r2SCAN+rVV10 gives a surface Zr atom (bonded to 5 O, and to O of the adsorbate; 0.9 Å below the adsorbate-free surface's top heavy atom) beside reacted MeOH (split into CH3O (on Zr) and H (on O)) on bare (001) surface of monoclinic ZrO2 (adsorption density 0.93 nm⁻²) (remark: the surface is metastable, as it has a lower form; other products may be lower) a shortest Zr-O bond distance of 2.04 Å, a longest Zr-O bond distance of 2.30 Å and a substrate–adsorbate bond distance d(Zr–O) of 2.17 Å.